formula & symmetry & functional & result \\
\hline
TiWCrMn & F-43m & r²SCAN & DOS at EF with SOC 0.59 per eV per atom; cohesive energy with SOC 4.72 eV/atom \\
Ge13Si16P3 & P1 & r²SCAN & mean Ge Bader volume 22.2 Å^3; mean Si Bader volume 18.8 Å^3; mean P Bader volume 25.4 Å^3 \\
C4H7O2N & P21 & r2SCAN+rVV10 & hydrostatic pressure coefficient of the energy gap -68.6 meV/GPa; calculated V(dE_g/dV) 0.70 eV; calculated rate of change of the minimum vertical gap with the natural logarithm of volume 0.70 eV; bulk modulus 10.1 GPa \\
ZrTi3N4 & Cmmm & r²SCAN & reflectivity (450 nm) 23 %; reflectivity (550 nm) 75 %; reflectivity (633 nm) 86 %; reflectivity (650 nm) 88 % \\
CrMnRuSb & F-43m & r²SCAN & colour parameter L* 75; colour parameter a* -1; yellowness (b*) 2; CIELAB chroma C* 3 \\
Sr2ScO3I & P4/nmm & r2SCAN+rVV10 & 3d-projected electron count per Sc site in the occupied bands 1.3; scandium 3d band centre (filled states only, valence band top at zero) -2.26 eV; 2p-projected electron count per O site in the occupied bands 5.2; oxygen 2p band centre (filled states only, valence band top at zero) -1.74 eV; 5p-projected electron count per I site in the occupied bands 5.6; iodine 5p band centre (filled states only, valence band top at zero) -1.19 eV \\
Sr4NiTaO8 & Cmmm & HSE06 & magnitude of the largest Ni magnetic moment within atomic spheres 1.02 Bohr magnetons \\
AuSb & Fm-3m & r²SCAN & calculated band gap Eg 0.00 eV \\
PtSc6S4 & Cmcm & r²SCAN & plasma energy 2.49 eV; root mean square (RMS) electron velocity on the Fermi surface 3.14 ×10⁵ m/s; figure of merit ρ0λ 27.2 ×10⁻¹⁶ Ω m²; smallest principal plasma frequency 1.92 eV; Drude plasma energy (maximum over directions) 3.14 eV; product of bulk resistivity and mean free path (ρ0λ) along the optimal axis 18.7 ×10⁻¹⁶ Ω m² \\
Pd3Au3Ga2 & P-62m & r²SCAN & Ga NQCC (absolute value) 18.4 MHz; highest Ga NQR frequency 9.21 MHz \\
Cs3Cu2MnCl9 & P-3m1 & r2SCAN+U+rVV10 & 3p-projected electron count per Cl site in the occupied bands 5.6; band center ε_3p − EF of occupied Cl states -2.15 eV \\
Ac2Hg3O6 & C2/m & r²SCAN & mean Hg Bader volume 23.7 Å^3; mean Ac Bader volume 22.3 Å^3; mean O Bader volume 15.8 Å^3 \\
ordered ZnTe0.2Se0.8 & R3m & r2SCAN shifted to the HSE06 gap + spin-orbit coupling & calculated absorption onset energy minus bandgap 1.04 eV; absorption threshold for vertical transitions at α = 10 μm⁻¹ 3.47 eV; optical absorption coefficient for vertical transitions at a wavelength of 589 nm 0.72 per μm; ideal solar conversion efficiency of a 0.5 micron thick PV cell without phonon-assisted absorption 15.7 % \\
C16H26Cl2CoN2O2 & P-1 & r2SCAN+rVV10 & conduction-band effective mass along a 31 m₀ \\
MnAlCm3S7 & P63 & r2SCAN shifted to the HSE06 gap & absorption threshold for vertical transitions at α = 1 μm⁻¹ 2.94 eV; calculated absorption onset energy minus bandgap 0.07 eV; absorption threshold for vertical transitions at α = 10 μm⁻¹ 3.27 eV; optical absorption coefficient for vertical transitions at a wavelength of 589 nm 0.00 per μm; ideal solar conversion efficiency of a 0.5 micron thick PV cell without phonon-assisted absorption 5.1 % \\
Dy2OS2 & P21/c & r²SCAN & 5d-projected electron count per Dy site in the occupied bands 1.6; dysprosium 5d band centre (filled states only, valence band top at zero) -3.23 eV; 2p-projected electron count per O site in the occupied bands 4.9; oxygen 2p band centre (filled states only, valence band top at zero) -3.15 eV; 3p-projected electron count per S site in the occupied bands 4.8; sulfur 3p band centre (filled states only, valence band top at zero) -1.78 eV \\
NiTi(PO4)2 & R3 & r2SCAN+U & stiffness coefficient c11 250 GPa; stiffness coefficient c12 114 GPa; stiffness coefficient c13 90.3 GPa; stiffness coefficient c33 209 GPa; stiffness coefficient c44 57.1 GPa; stiffness coefficient c14 -2.2 GPa \\
Sc2HfZn6 & P6/mmm & r²SCAN & Hf-projected spin moment magnitude from a calculation with spin-orbit coupling 0.21 Bohr magnetons; net spin magnetisation including spin-orbit coupling 0.52 μB per formula unit \\
AgTi2Te4 & P-1 & r2SCAN+rVV10 & DOS at the Fermi level 0.18 per eV per atom \\
BaIn2CrF8 & P-1 & r2SCAN+U & mean Ba Bader volume 23.6 Å^3; mean In Bader volume 16.7 Å^3; mean Cr Bader volume 13.4 Å^3; mean F Bader volume 15.4 Å^3 \\
LaTaVGe2 & I-4m2 & r²SCAN & Ta NQCC (absolute value) 267 MHz; highest Ta NQR frequency 57.0 MHz; main component Vzz of the EFG tensor at V 2.85 ×10²¹ V/m²; asymmetry parameter η of the V EFG tensor 0.08; V NQCC (absolute value) 3.59 MHz; highest V NQR frequency 0.768 MHz \\
Rb3SrCr2Cl9 & P-3m1 & HSE06 & calculated band gap Eg 1.80 eV \\
MgH10As4O16 & P-1 & r2SCAN+rVV10 shifted to the HSE06 gap & long-wavelength refractive index 1.62; high-frequency dielectric constant 2.61; index of refraction at 589 nm 1.63; long-wavelength birefringence 0.072; refractive-index anisotropy at 589 nm 0.074; Abbe no. 63 \\
Sc5MgNi4 & P4/mmm & r²SCAN & cell volume per atom 17.2 A^3/atom \\
SrBi2S4 & Cmcm & r2SCAN + spin-orbit coupling & valence-band spin splitting Δv 0.00 meV; spin-splitting parameter α of the valence band 0.00 eV Å; SOC-induced conduction-band spin splitting 0.00 meV; conduction-band spin-splitting coefficient α 0.00 eV Å \\
RbNaAgBi & P21/m & r2SCAN+rVV10 & avg. Bader charge (Rb) 0.72 e; avg. Bader charge (Na) 0.79 e; avg. Bader charge (Ag) -0.30 e; avg. Bader charge (Bi) -1.21 e \\
Ta6MnRu5 & Immm & r²SCAN & cell volume per atom 15.5 A^3/atom \\
Ir2Pt & I4/mmm & r²SCAN & avg. Bader charge (Ir) 0.07 e; avg. Bader charge (Pt) -0.15 e \\
Rh4IrCu & C2/m & r²SCAN & calculated fundamental gap including spin–orbit effects 0.00 eV \\
CuBe2 & Fd-3m & r²SCAN & unscreened Drude plasma frequency ħω_p 5.89 eV; −ε1/ε2 at 633 nm 0.20; solar absorptance of an opaque sample 41 %; light transmittance τv of a 10 nm layer 36 %; mean interband ε″ (800–2500 nm) 25 \\
CuAl & Pm-3m & r²SCAN & DOS at the Fermi level 0.26 per eV per atom \\
C20H13IO2S & P-1 & r2SCAN+rVV10 shifted to the HSE06 gap & absorption threshold for vertical transitions at α = 1 μm⁻¹ 3.68 eV; calculated absorption onset energy minus bandgap 0.01 eV; absorption threshold for vertical transitions at α = 10 μm⁻¹ 3.70 eV; optical absorption coefficient for vertical transitions at a wavelength of 589 nm 0.00 per μm; ideal solar conversion efficiency of a 0.5 micron thick PV cell without phonon-assisted absorption 0.6 % \\